First-principles data

- slab model of the monoclinic ZrO2 (001) surface (P21/c, free-standing, 4 cation layers), adsorbate-free: r2SCAN+rVV10 (remark: not checked against measurements) specific surface energy (mean of both faces) 1.8 J/m^2, energy with respect to the bulk monoclinic (P21/c) phase 750.7 meV per cation, abs. face-to-face vacuum-level offset 0.00 eV
- isolated slab with 8 metal-atom layers built from bulk P42/nmc HfO2 in the (110) orientation, indexing cell: 3.6 × 3.6 × 5.2 Å, adsorbates: none: r2SCAN+rVV10 (remark: not checked against measurements; it may have no barrier to the lower form; only metastable) specific surface energy (mean of both faces) 2.2 J/m^2, energy with respect to the bulk monoclinic (P21/c) phase 565.1 meV per cation, energy relative to the most stable structure found for this film 143 meV per cation, abs. face-to-face vacuum-level offset 0.01 eV
- isolated slab with 4 metal-atom layers built from bulk P42/nmc Hf0.5Zr0.5O2 in the (110) orientation, indices based on a 3.6 × 3.6 × 5.2 Å unit cell, layered Hf/Zr ordering, 2 adsorbed H2O per face, 26 Å² surface cell: PBEsol on r2SCAN+rVV10 geometries (remark: the same calculation in r2SCAN+rVV10 missed its lab check) specific surface energy (mean of both faces, relative to the crystal and free H2O at 0 K) -0.3 J/m^2
- brookite TiO2(111) (Pbca, free-standing slab, 5 cation layers), indexing cell: 9.2 × 5.4 × 5.1 Å, adsorbates: none: one-shot HSE06 on r2SCAN+rVV10 orbitals and geometries (remark: not checked against measurements) specific surface energy (mean of both faces) 0.9 J/m^2